Computed values

beta-trisilicon tetranitride, Ta$_{\mathrm{i}}$, charge 0, spin 1/2, about S6 symmetry, nucleus: Si with 4 N at 1.73 to 1.75 Å, 3.48 Å from the atom with the most spin, mean of 6 alike by HSE (remark: the isotropic part lacks core polarization) -> isotropic ²⁹Si hyperfine coupling a -0.51 MHz, axial ²⁹Si hyperfine coupling b (A∥ = a + 2b) -0.36 MHz
4H-SiC in P63mc, Ge on Si's site next to interstitial H, 4H polytype, charge 0, spin 1/2, on the quasi-cubic site of Si, about Cs symmetry, nucleus: Si with 4 C at 1.89 to 1.91 Å and 1 H at 1.93 Å, 1.93 Å from the atom with the most spin by r2SCAN on HSE06 geometries (remark: this charge is never the stable one; the isotropic part lacks core polarization) -> isotropic ²⁹Si hyperfine coupling a -32.6 MHz, axial ²⁹Si hyperfine coupling b (A∥ = a + 2b) 1.11 MHz
diamond cubic elemental silicon, S$_{\mathrm{Si}}$, charge +1, spin 1/2, about C3v symmetry, nucleus: Si with 4 Si at 2.35 to 2.37 Å, 3.77 Å from the atom with the most spin, mean of 6 alike by HSE (remark: the isotropic part lacks core polarization) -> isotropic ²⁹Si hyperfine coupling a -11.2 MHz, axial ²⁹Si hyperfine coupling b (A∥ = a + 2b) -0.68 MHz
α-quartz silicon(IV) oxide, Ge$_{\mathrm{Si}}$, charge -1, spin 1/2, about C1 symmetry, nucleus: Si with 4 O at 1.60 to 1.64 Å, 2.97 Å from the atom with the most spin by r2SCAN on HSE06 geometries (remark: a lower, rearranged state exists; the isotropic part lacks core polarization) -> isotropic ²⁹Si hyperfine coupling a 10.3 MHz, axial ²⁹Si hyperfine coupling b (A∥ = a + 2b) -0.55 MHz
zinc-blende SiGe in F-43m, B on Si's site next to a vacancy of Si, an ordered alloy, charge -1, spin 1, about Cs symmetry, nucleus: Si with 4 Ge at 2.40 to 2.41 Å, 6.19 Å from the atom with the most spin, mean of 2 alike by HSE (remark: the isotropic part lacks core polarization) -> isotropic ²⁹Si hyperfine coupling a -5.27 MHz, axial ²⁹Si hyperfine coupling b (A∥ = a + 2b) -1.12 MHz